Calculated properties

Si(110) with a single hydrogen atom chemisorbed on each first-layer silicon atom, etch step (*Si)(*SiH)2SiH + NH3(g) → (*Si)(*SiH)SiH(NH2) + *SiH2 (NH3 breaking the Si-Si chain bond), simulation cell of 1.25 nm² by r2SCAN+rVV10 (remark: not checked against measurements) → ΔE_ads prior to reaction (< 0 when bound) -0.16 eV, ΔE_rxn from isolated reactants to product 0.61 eV
(101) surface of α-cristobalite SiO2 with a single-silanol density of 4.9 nm⁻², etch step (*O)3Si(CH3) + HF(g) → (*O)3SiF + CH4(g) (HF replacing CH3), simulation cell of 1.63 nm² by r2SCAN+rVV10 (remark: not checked against measurements) → ΔE_ads prior to reaction (< 0 when bound) -0.63 eV, overall reaction energy (isolated reactants to isolated products) -1.41 eV, net energy change from separated reactants to separated products at the best site located -1.51 eV, reaction energy from separated reactants to adsorbed products -1.49 eV, desorption energy of the gas-phase product 0.08 eV